{"compound": "RaCoO6At", "space_group": "P312", "method": "r2SCAN meta-GGA", "E_form [eV/atom]": -1.29}
{"compound": "AgCu3In", "space_group": "P-1", "system": "neutral copper vacancy (VCu) (site 3 of 4), 30-atom supercell, elemental reference states", "method": "MACE-MPA-0 (machine-learned potential)", "E_form [eV]": 0.50}
{"compound": "MgAgInSe3", "space_group": "Cm", "method": "optB88-vdW", "remark": "doubtful: the gap is so narrow that the bands may be inverted", "direction-averaged hole mass mh (harmonic mean) [m0]": 0.865}
{"compound": "HfTa2MoC4", "space_group": "I-4m2", "method": "WC", "electronic density of states near the Fermi level (within about 0.4 eV) [states/eV per atom]": 0.379}
{"compound": "SiAs", "system": "neutral silicon vacancy (VSi) (site 3 of 3) in a sheet, 36-atom host supercell", "method": "r²SCAN+D4", "electron affinity χ [eV]": 4.74}
{"compound": "YbBi2O4I", "space_group": "P4/mmm", "system": "S substituting for O, 1 in 16", "method": "HSEsol", "electronic density of states near the Fermi level (within about 0.4 eV) [states/eV per atom]": 0.367}
{"compound": "TaV3Ga2C2", "space_group": "P3m1", "system": "(11-20) surface, 5.9 Å slab", "method": "HSE06 hybrid DFT", "electronic density of states near the Fermi level (within about 0.2 eV) [states/eV per atom]": 0.449}
{"compound": "MnPt2Al4", "space_group": "R-3m", "method": "DFT (PBEsol)", "magnetic moment per atom [μ_B/atom]": 0.27}
{"compound": "ZnAs2F12", "space_group": "P-1", "system": "sheet, 2 layers", "method": "rVV10", "effective mass of electrons [m0]": 0.74}
{"compound": "ScOBr", "system": "sheet", "method": "TASK", "E_vac − E_VBM [eV]": 7.86}
{"compound": "NbVI6", "space_group": "P-31m", "method": "N12", "remark": "doubtful: the moment doesn't fit the electron count, so bands are partly filled on this k-mesh", "maximum local spin moment [μB]": 2.143}
{"compound": "Hf2S3Te", "system": "As substituting for Te in a sheet, 1 in 6", "method": "r²SCAN+SOC", "work function φ [eV]": 5.57}
{"compound": "Ba2PdAg3Sb4", "space_group": "P-4m2", "system": "Cd substituting for Ag (4-fold site), 1 in 12", "method": "N12", "remark": "doubtful: it includes the strain energy of another functional's geometry", "substitution energy E_sub [eV]": -0.02}
{"compound": "Ni3Au3InSn5", "space_group": "P3m1", "system": "neutral Au vacancy (site 1 of 3), 36-atom cell, from the pure elements", "method": "r2SCAN meta-GGA", "E_form [eV]": 1.22}
{"compound": "ZnSe", "space_group": "Pmmn", "method": "r2SCAN meta-GGA", "lattice parameter along the a axis [Å]": 4.008, "lattice parameter b [Å]": 12.39, "c lattice constant [Å]": 5.934, "mass density [g/cm3]": 4.882, "⟨dNN⟩ [Å]": 2.436, "shortest interatomic distance [Å]": 2.426, "measured": "ZnSe (F-43m): density 5.26 g/cm³ (300 K)"}
{"compound": "FrICl2", "space_group": "R-3m", "system": "(10-10) surface, 10.9 Å slab", "method": "SG4", "electron affinity χ [eV]": 3.38}
{"compound": "PtCu8", "space_group": "I4/mmm", "method": "r2SCAN meta-GGA", "electronic density of states near the Fermi level (within about 0.4 eV) [states/eV per atom]": 0.285}
{"compound": "Pb2Ti4O9F2", "space_group": "C2/m", "system": "neutral Pb vacancy, 34-atom cell, from the pure elements", "method": "SCAN+rVV10", "remark": "doubtful: it includes the strain energy of another functional's geometry", "E_form [eV]": 5.37}
{"compound": "HfZr5TiN7", "space_group": "Cm", "system": "substitutional phosphorus impurity at the nitrogen site (PN) (site 2 of 7), site fraction 1/21", "method": "DFT (PBEsol)", "substitution energy E_sub [eV]": 2.65}
{"compound": "HfAg4Zn5", "space_group": "P4/mmm", "method": "HSE06 hybrid DFT", "remark": "doubtful: it includes the strain energy of another functional's geometry", "E_form [eV/atom]": -0.08}
{"compound": "Y4CSn2", "space_group": "I4/mmm", "system": "(100) surface, 11.8 Å slab", "method": "DFT (PBEsol)", "work function φ [eV]": 3.34}
{"compound": "Nb2NiGe2", "space_group": "C2/m", "system": "(100) surface, 8.6 Å slab", "method": "PET-OMat-S (machine-learned potential)", "surface formation energy [J m-2]": 1.66}
{"compound": "Nb3Ni2", "space_group": "I4/mmm", "method": "MACE-MPA-0 (machine-learned potential)", "E_form [eV/atom]": -0.15}
{"compound": "Sc3GeN", "space_group": "P4/mbm", "method": "optB88-vdW", "electronic density of states near the Fermi level (within about 0.2 eV) [states/eV per atom]": 0.852}
{"compound": "LiZnCl3", "space_group": "C2/m", "system": "neutral zinc vacancy (VZn), 30-atom host supercell", "method": "r²SCAN+D4", "theoretical largest spacing between adjacent energy levels near the Fermi level [eV]": 3.567, "theoretical E_gap (HOMO-LUMO) [eV]": 1.208}
{"compound": "CdHg4Se2Te3", "space_group": "R3m", "system": "(11-20) surface, 9.0 Å slab", "method": "DFT-LDA", "E_vac − E_VBM [eV]": 5.25}
{"compound": "Cs2Rb2RhO4", "space_group": "Cm", "method": "r2SCAN meta-GGA", "remark": "doubtful", "direction-averaged hole mass mh (harmonic mean) [m0]": 3.370}
{"compound": "SrCuAl2", "space_group": "R-3m", "system": "substitutional europium impurity at the strontium site (EuSr), site fraction 1/8", "method": "MACE-MPA-0 (machine-learned potential)", "substitution energy E_sub [eV]": -0.09}
{"compound": "kesterite Cu2ZnGeS4", "system": "substitutional titanium impurity at the zinc site (TiZn), site fraction 1/4", "method": "HISS", "theoretical E_gap (HOMO-LUMO) [eV]": 1.634, "net spin magnetisation per cell [μB]": 2, "maximum local spin moment [μB]": 1.486}
{"compound": "CaTiP2O8", "space_group": "C2/m", "system": "Ge substituting for P, 1 in 6", "method": "TM", "theoretical E_gap (HOMO-LUMO) [eV]": 0.644}
{"compound": "Zr5Sb3As", "space_group": "P63/mcm", "system": "substitutional indium impurity at the antimony site (InSb), site fraction 1/12", "method": "r²SCAN+SOC", "remark": "doubtful: it includes the strain energy of another functional's geometry", "substitution energy E_sub [eV]": 0.30}
{"compound": "Ru4IrNiAl4", "space_group": "P4mm", "method": "DFT-LDA", "remark": "doubtful: it includes the strain energy of another functional's geometry", "E_form [eV/atom]": -0.47}